H interstitial in amorphous In-Ga-Sn-O (In:Ga:Sn = 4:1:1) (simulation cell of 155 atoms, sample ID 4) was studied in r2SCAN + transition-state theory (remark: a learned potential made the glass; not checked against measurements), where its hydrogen/deuterium diffusion coefficient ratio, DH/DD, at 100 °C equals 3.1, its hydrogen/deuterium diffusion coefficient ratio, DH/DD, at 200 °C equals 2.1, its hydrogen/deuterium diffusion coefficient ratio, DH/DD, at 300 °C equals 1.8 and its hydrogen/deuterium diffusion coefficient ratio, DH/DD, at 400 °C equals 1.6.

Within r2SCAN + transition-state theory, interstitial H in amorphous InGaZnO4 (cooled at 270 K/ps) (168-atom sample no. 7) (remark: a learned potential made the glass; not checked against measurements) is found to have a hydrogen/deuterium diffusion coefficient ratio, DH/DD, at 100 °C of 3.3, a hydrogen/deuterium diffusion coefficient ratio, DH/DD, at 200 °C of 2.3 and a hydrogen/deuterium diffusion coefficient ratio, DH/DD, at 300 °C of 1.8.